DFT results

| Crystal | Symmetry | Case | Method | Remark | Result |
|---|---|---|---|---|---|
| clean W(110) surface | - | reaction Mo(NMe2)4 → Mo(NMe2)3* + NMe2* (Mo(NMe2)4 = tetrakis(dimethylamido)molybdenum) at a full inhibitor layer of aniline (bound by aniline → C6H6N* + ½ H2; 2.0 per nm²), less one molecule per cell,, 1.48 nm² surface unit cell, gas-phase pressure of 10 Pa | transition-state theory on r²SCAN+rVV10 | not checked against measurements; with estimated vibrations | log10 of the site-normalised net rate (s⁻¹) at 150 °C, parallel reactions not considered 4.2; log10 of the site-normalised net rate (s⁻¹) at 250 °C, parallel reactions not considered 4.1; log10 of the site-normalised net rate (s⁻¹) at 350 °C, parallel reactions not considered 4.1 |
| TiSi2 | Cmcm | Ti-Si divacancy | RPBE | not checked against measurements | pair binding energy (positive means attraction) for Si vacancy and Ti vacancy -0.19 eV |